DFT results

We ran BLYP on ordered Mg<sub>0.5</sub>Hg<sub>0.5</sub>Te (Pmn2<sub>1</sub>) and found that its θ<sub>D</sub> from the mean sound velocity is 151.4 K. We ran PBEsol on NbGaN<sub>2</sub> (P3m1) and found that its θ<sub>D</sub> from the mean sound velocity is 445.6 K. We ran PBEsol on SrAg<sub>2</sub>S<sub>2</sub> (P-3m1) and found that its θ<sub>D</sub> from the mean sound velocity is 260.0 K. When CoAl<sub>3</sub> (Cmcm) is calculated with PBEsol, the θ<sub>D</sub> from the mean sound velocity is 536.6 K. When WRu<sub>2</sub>Ni (I4/mmm) is calculated with PBEsol, the θ<sub>D</sub> from the mean sound velocity is 439.8 K. We ran r2SCAN on HfTaPt4 (Pmmm) and found that its θ<sub>D</sub> from the mean sound velocity is 271.4 K. When SnHfO<sub>3</sub> (R3m) is calculated with PBEsol, the θ<sub>D</sub> from the mean sound velocity is 366.4 K. When Sr<sub>2</sub>Bi<sub>3</sub> (Immm) is calculated with r2SCAN, the θ<sub>D</sub> from the mean sound velocity is 158.3 K.